crystal & space group & case & theory & result \\
\hline
GaCr₃Mn₂S₈ & R-3m, No. 166 & - & PBE0 & calculated largest energy gap near the Fermi level 1.964 eV; calculated E_LUMO − E_HOMO 1.964 eV; largest local spin magnetic moment μ_spin 4.286 Bohr magnetons \\
PbCd3Se2Te2 & Cm & - & DFT-PBEsol & calculated largest energy gap near the Fermi level 0.790 eV; calculated E_LUMO − E_HOMO 0.790 eV \\
Ga₆N₅P & R3, No. 146 & neutral vacancy on the N sublattice (V_N) (site 3 of 3), 24-atom cell & DFT-PBEsol & calculated largest energy gap near the Fermi level 1.257 eV; calculated E_LUMO − E_HOMO 0.000 eV \\
MnAc₂O₂Se₂ & P-1, No. 2 & - & DSH & calculated largest energy gap near the Fermi level 3.524 eV; calculated E_LUMO − E_HOMO 3.524 eV; largest local spin magnetic moment μ_spin 4.375 Bohr magnetons \\